DFT results

According to HSE06 ΔSCF, an O atom (bonded to 2 Si at 1.62 to 1.71 Å with an angle of 148°; 1.7 Å from the defect's centre; at the Si/SiO2 interface at the channel's lower face) at a Si dangling bond (backed by two Si and one O) (charge -1; at the Si/SiO2 interface at the channel's lower face) in a stack of HfO2/nitrided SiO2/Si(001) (remark: atoms' shifts narrowly missed their lab check; one small model of the interface) has a core-level O 1s binding-energy shift (relative to the same atom without the defect) of -1.10 eV.

According to r2SCAN ΔSCF, Al on Ti's site in tetragonal SrTiO3 in I4/mcm (charge -1, atom: O with 1 Ti at 1.92 Å, 1 Al at 1.93 Å and 4 Sr at 2.69 to 2.77 Å, 1.9 Å from the defect) (remark: such values missed their lab check) has a core-level O 1s binding-energy shift (relative to the same site in the perfect crystal) of -0.03 eV, a core-level O 1s binding-energy shift (relative to the mean over O's sites in the perfect crystal) of -0.02 eV, an initial-state part of the O 1s shift (relative to the same site in the perfect crystal) of -0.26 eV and a final-state (screening) part of the O 1s shift (relative to the same site in the perfect crystal) of 0.23 eV.

At the r2SCAN ΔSCF level, Si on Hf's site next to interstitial O in monoclinic HfO2 in P21/c (charge 0, on the O site with 4 Hf at 2.14 to 2.25 Å, atom: O with 1 O at 1.44 Å, 1 Si at 1.83 Å and 2 Hf at 2.30 to 2.74 Å, part of the defect) (remark: such values missed their lab check) shows a core-level O 1s binding-energy shift (relative to the mean over O's sites in the perfect crystal) of 2.65 eV, an initial-state part of the O 1s shift (relative to the mean over O's sites in the perfect crystal) of 2.55 eV and a final-state (screening) part of the O 1s shift (relative to the mean over O's sites in the perfect crystal) of 0.10 eV.

At the r2SCAN ΔSCF on r2SCAN+rVV10 geometries level, an O atom (bonded to C, and to Ga of the surface) of intact adsorbed acetic acid on InGaZnO4 (amorphous, 6.9 surface OH per nm²) (0.86 nm⁻² coverage) (remark: not checked against measurements; one small patch, and a learned potential made the glass; the surface is metastable, as it has a lower form) shows a core-level O 1s binding-energy shift (relative to O bonded to C in gaseous AcOH) of -0.98 eV, an initial-state part of the O 1s shift (relative to O bonded to C in gaseous AcOH) of 0.66 eV and a final-state (screening) part of the O 1s shift (relative to O bonded to C in gaseous AcOH) of -1.64 eV.

According to HSE06 ΔSCF on r2SCAN+rVV10 geometries, an O atom (in CO2; bonded to C, and to Si of the surface) of reacted CO2 (inserted into a surface Si-O bond) on SiO2 (amorphous, dried, strained and exposed Si, free OH: 1.4/nm²) (0.69 nm⁻² coverage) (remark: not checked against measurements; one small patch, and a learned potential made the glass; the surface is metastable, as it has a lower form; other products may be lower) has a core-level O 1s binding-energy shift (relative to O bonded to C in gaseous CO2) of -2.42 eV.

According to HSE06 ΔSCF on r2SCAN geometries, an O atom (of a hydroxyl; neighbours Ga at 1.95 Å (which has 5 O), In at 2.29 Å (5 O); H at 0.972 Å; 0.97 Å from the defect) at interstitial H (charge -1; as a hydroxyl; nearest metals Ga at 2.4 Å, In at 2.5 Å, In at 2.8 Å, Ga at 2.9 Å and Ga at 3.0 Å) in a-In-Ga-O (cation ratio In:Ga = 1:2) (remark: a learned potential made the glass; it may ionize in a larger cell; metals trap two of the electrons, and in HSE06 such forms are almost never as stable as charge +1; without the cell's charged background, about 0.2 eV higher per unit of positive charge) has a core-level O 1s binding-energy shift (relative to its element's mean in the defect-free film) of 1.14 eV.

According to r2SCAN ΔSCF, an O atom (of a hydroxyl; neighbours Zn at 2.00 Å (which has 5 O), Zn at 2.00 Å (4 O), Zn at 2.02 Å (4 O); H at 1.022 Å; 1.02 Å from the defect) at interstitial H (charge +1; as a hydroxyl; nearest metals Zn at 2.4 Å, Zn at 2.4 Å, Zn at 2.4 Å, Zn at 2.5 Å and Zn at 2.5 Å) in amorphous In-Zn oxide (In:Zn = 1:5) (remark: a learned potential made the glass; without the cell's charged background, about 0.2 eV higher per unit of positive charge) has a core-level O 1s binding-energy shift (relative to its element's mean in the defect-free film) of 1.37 eV.

At the r2SCAN ΔSCF on HSE06 geometries level, an O atom (bonded to 1 Si at 1.61 Å and 1 In at 2.00 Å with an angle of 132°; 1.8 Å from the defect's centre; 0.9 Å into the amorphous SiO2 from the interface) at an O vacancy with added 2 H (charge +2; 1.0 Å into the amorphous SiO2 from the interface) in a stack of bilayer of a-SiO2 on top of a-InGaZnO4 (remark: atoms' shifts narrowly missed their lab check; one small model of the interface; includes a wider rearrangement of the stack) shows a core-level O 1s binding-energy shift (relative to the same atom without the defect) of 1.61 eV.

According to RPBE ΔSCF on r2SCAN+rVV10 geometries, an O atom (bonded to 3 Mo of the surface) of reacted N2O (split into N2 (on Mo) and O (on Mo)) on O(2×1)/Mo(110) with threefold-hollow adsorption at θ_O = 0.5 (0.89 nm⁻² coverage) (remark: not checked against measurements; other products may be lower) has a core-level O 1s binding-energy shift (relative to O bonded to N in gaseous N2O, after adding the adsorbate-free surface's work function) of -6.61 eV.

At the r2SCAN ΔSCF level, an O atom (of a hydroxyl; neighbours Zn at 2.09 Å (which has 4 O), In at 2.19 Å (6 O), In at 2.20 Å (6 O); H at 0.998 Å; 1.0 Å from the defect) at interstitial H (charge +1; as a hydroxyl; nearest metals In at 2.6 Å, Zn at 2.7 Å, In at 2.7 Å, In at 2.7 Å and In at 2.8 Å) in amorphous phase of In-Ga-Zn-O with 2:1:2 cation stoichiometry (remark: a learned potential made the glass; without the cell's charged background, about 0.2 eV higher per unit of positive charge) shows a core-level O 1s binding-energy shift (relative to its element's mean in the defect-free film) of 1.10 eV.

At the HSE06 ΔSCF level, an O atom (bonded to 3 Al at 1.77 to 1.97 Å; 2.8 Å from the defect's centre; 2.6 Å into the amorphous Al2O3 from the interface) at an O vacancy (charge 0; 4.2 Å into the amorphous Al2O3 from the interface) in a stack of amorphous Al2O3 on amorphous In3GaZn2O8 (remark: atoms' shifts narrowly missed their lab check; one small model of the interface) shows a core-level O 1s binding-energy shift (relative to the same atom without the defect) of 1.24 eV.

At the LAK ΔSCF on r2SCAN geometries level, an O atom (neighbours Ga at 1.91 Å (which has 5 O), Zn at 1.98 Å (4 O), Zn at 2.06 Å (5 O), In at 2.08 Å (6 O); 3.38 Å from the defect) at an O vacancy (charge 0; the missing O was bonded to 2 In and 1 Zn; nearest metals In at 1.7 Å, Zn at 1.8 Å, In at 1.9 Å, In at 3.3 Å and Zn at 3.3 Å) in amorphous In-Ga-Zn oxide (In:Ga:Zn = 3:1:1) (remark: not checked against measurements; a learned potential made the glass; it may ionize in a larger cell; includes a lasting rearrangement of the glass) shows a core-level O 1s binding-energy shift (relative to its element's mean in the defect-free film) of 0.45 eV.

At the PBEsol ΔSCF on HSE06 geometries level, an O atom (bonded to 1 H at 0.98 Å, 2 Al at 1.86 to 1.97 Å and 1 Zr at 2.69 Å; bonded to the added H; 1.2 Å into the amorphous Al2O3 from the interface) at interstitial H (charge +1; 1.5 Å into the amorphous Al2O3 from the interface) in a stack of interface model of orthorhombic Hf0.5Zr0.5O2(100) on a-Al2O3 (remark: atoms' shifts narrowly missed their lab check; one small model of the interface; the alloy is an ordered stand-in) shows a core-level O 1s binding-energy shift (relative to the same atom without the defect) of 2.47 eV, an initial-state part of the O 1s shift (relative to the same atom without the defect) of 1.87 eV and a final-state (screening) part of the O 1s shift (relative to the same atom without the defect) of 0.60 eV.

According to LAK ΔSCF on r2SCAN geometries, the O atom (of those within 4 Å) whose 1s level changes most at interstitial H (charge -1) in amorphous phase of In-Ga-Zn-O with 1:3:2 cation stoichiometry (remark: not checked against measurements; a learned potential made the glass; without the cell's charged background, about 0.2 eV higher per unit of positive charge; some sites aren't minima in HSE06; some sites include a lasting rearrangement of the glass; most sites probably have a lower form) has a core-level O 1s binding-energy shift (relative to its element's mean in the defect-free film, mean over 20 sites) of -0.25 eV, a core-level O 1s binding-energy shift (relative to its element's mean in the defect-free film, lowest of 20 sites) of -1.10 eV, a core-level O 1s binding-energy shift (relative to its element's mean in the defect-free film, highest of 20 sites) of 0.31 eV, a core-level O 1s binding-energy shift (relative to its element's mean in the defect-free film, mean over the 7 sites where it's bonded to 2 Ga and 1 Zn) of -0.02 eV, a core-level O 1s binding-energy shift (relative to its element's mean in the defect-free film, mean over the 4 sites where it's bonded to 1 In, 1 Ga and 1 Zn) of -0.59 eV and a core-level O 1s binding-energy shift (relative to its element's mean in the defect-free film, mean over the 3 sites where it's bonded to 1 In, 1 Ga and 2 Zn) of -0.42 eV.

At the PBEsol ΔSCF on HSE06 geometries level, an O atom (bonded to 1 Al at 1.84 Å and 2 Zr at 2.06 to 2.10 Å; 1.7 Å from the defect's centre; 1.3 Å into the amorphous ZrO2 from the interface) at an O vacancy (charge +2; 1.7 Å into the amorphous ZrO2 from the interface) in a stack of amorphous ZrO2 on amorphous Al2O3 (remark: atoms' shifts narrowly missed their lab check; one small model of the interface; includes a wider rearrangement of the stack) shows a core-level O 1s binding-energy shift (relative to the same atom without the defect) of 0.27 eV, an initial-state part of the O 1s shift (relative to the same atom without the defect) of 0.32 eV and a final-state (screening) part of the O 1s shift (relative to the same atom without the defect) of -0.05 eV.

At the PBEsol ΔSCF on HSE06 geometries level, an O atom (bonded to 1 H at 0.97 Å and 1 Ge at 1.73 Å with an angle of 110°; 4.0 Å into the amorphous GeO2 from the interface) in a stack of atomistic model 2 of GeO2 on the (001) surface of germanium (remark: atoms' shifts narrowly missed their lab check; one small model of the interface) shows a core-level O 1s binding-energy shift (relative to the mean line inside the amorphous GeO2) of -0.12 eV, an initial-state part of the O 1s shift (relative to the mean line inside the amorphous GeO2) of -0.51 eV and a final-state (screening) part of the O 1s shift (relative to the mean line inside the amorphous GeO2) of 0.39 eV.

At the HSE06 ΔSCF level, an O atom (bonded to 2 Si at 1.62 to 1.63 Å with an angle of 127°; 6.1 Å into the amorphous SiO2 from the interface at the N face (000-1) of Al0.25Ga0.75N) in a stack of Al0.25Ga0.75N with SiO2 films on its polar faces (remark: atoms' shifts narrowly missed their lab check; one small model of the interface) shows a core-level O 1s binding-energy shift (relative to the mean line inside the amorphous SiO2) of -0.09 eV.

At the PBEsol ΔSCF on r2SCAN geometries level, an O atom (bonded to 1 Ti at 1.85 Å and 2 Zr at 2.11 to 2.29 Å; 1.1 Å from the defect's centre; 2.0 Å into the monoclinic ZrO2(010) from the electrode's outer plane) at an O vacancy (2.0 Å into the monoclinic ZrO2(010) from the electrode's outer plane) in a stack of m-ZrO2(010) with TiN(001) top and bottom electrodes and 5.5 additional O atoms per nm² (remark: atoms' shifts narrowly missed their lab check; one small model of the interface; includes a wider rearrangement of the stack; atoms move off their sites; the defect has rebonded away from its first site; the shift's zero is unsure by a few tenths of an eV) shows a core-level O 1s binding-energy shift (relative to the mean line 3 to 5.5 Å from the metal in the monoclinic ZrO2(010) without the defect) of -0.42 eV, an initial-state part of the O 1s shift (relative to the mean line 3 to 5.5 Å from the metal in the monoclinic ZrO2(010) without the defect) of 0.04 eV and a final-state (screening) part of the O 1s shift (relative to the mean line 3 to 5.5 Å from the metal in the monoclinic ZrO2(010) without the defect) of -0.46 eV.

According to PBEsol ΔSCF on r2SCAN geometries, the As_Si-O_i complex in c-silicon (charge +1, atom: O with 2 Si at 1.60 to 1.63 Å, part of the defect) (remark: such values missed their lab check; one k-point can split like atoms by about 0.3 eV) has a core-level O 1s binding-energy shift (relative to interstitial O at charge 0) of 0.47 eV.

At the r2SCAN ΔSCF level, an O atom (of a hydroxyl; neighbours Ga at 1.95 Å (which has 4 O), Ga at 1.99 Å (5 O); H at 0.977 Å; 0.98 Å from the defect) at interstitial H (charge +1; as a hydroxyl; nearest metals Ga at 2.5 Å, Ga at 2.5 Å, Zn at 2.6 Å, Zn at 2.9 Å and Ga at 3.1 Å) in amorphous Ga-Zn oxide (Ga:Zn = 5:1) (remark: a learned potential made the glass; without the cell's charged background, about 0.2 eV higher per unit of positive charge) shows a core-level O 1s binding-energy shift (relative to its element's mean in the defect-free film) of 1.72 eV.

According to PBEsol ΔSCF on r2SCAN geometries, the Ge_Zr-Va_O complex in m-zirconia (charge -2, on the O site with 3 Zr at 2.05 to 2.16 Å, atom: O with 1 Ge at 1.96 Å and 2 Zr at 2.02 to 2.14 Å, 2.0 Å from the defect) (remark: such values missed their lab check) has a core-level O 1s binding-energy shift (relative to the same site in the perfect crystal) of -0.49 eV and a core-level O 1s binding-energy shift (relative to the mean over O's sites in the perfect crystal) of -0.71 eV.

At the r2SCAN ΔSCF level, an O atom (bonded to 2 Hf at 2.00 to 2.03 Å and 1 Ti at 2.15 Å; 2.9 Å from the defect's centre; 2.1 Å into the monoclinic HfO2(001) from the electrode's outer plane) at interstitial N (0.4 Å outside the electrode's outer plane) in a stack of monoclinic HfO2(001) between Ti3AlC(001) electrodes (remark: atoms' shifts narrowly missed their lab check; one small model of the interface; the stack's own moments are left out; the shift's zero is unsure by a few tenths of an eV) shows a core-level O 1s binding-energy shift (relative to the mean line 3 to 5.5 Å from the metal in the monoclinic HfO2(001) without the defect) of -0.86 eV.

At the LAK ΔSCF on r2SCAN geometries level, an O atom (bonded to 1 Hf at 1.94 Å, 1 Ti at 2.00 Å and 1 Y at 2.10 Å; bonded to the added Y; 1.9 Å into the monoclinic HfO2(010) from the electrode's outer plane) at Y on Hf's site (2.8 Å into the monoclinic HfO2(010) from the electrode's outer plane) in a stack of TiN(001)/m-HfO2(010)/TiN(001) stack (remark: atoms' shifts narrowly missed their lab check; one small model of the interface; the stack has a lower, rebuilt form) shows a core-level O 1s binding-energy shift (relative to the same atom without the defect) of -0.58 eV.

At the HSE06 ΔSCF on r2SCAN geometries level, an O atom (of a hydroxyl; neighbours Zn at 2.01 Å (which has 4 O), Zn at 2.05 Å (5 O), In at 2.25 Å (4 O); H at 0.978 Å; 0.98 Å from the defect) at interstitial H (charge -1; as a hydroxyl; nearest metals Zn at 2.3 Å, Ga at 2.5 Å, Zn at 2.6 Å, In at 2.8 Å and Zn at 2.9 Å) in amorphous phase of In-Ga-Zn-O with 4:2:3 cation stoichiometry (remark: a learned potential made the glass; it may ionize in a larger cell; metals trap two of the electrons, and in HSE06 such forms are almost never as stable as charge +1; includes a lasting rearrangement of the glass; without the cell's charged background, about 0.2 eV higher per unit of positive charge) shows a core-level O 1s binding-energy shift (relative to its element's mean in the defect-free film) of 0.80 eV.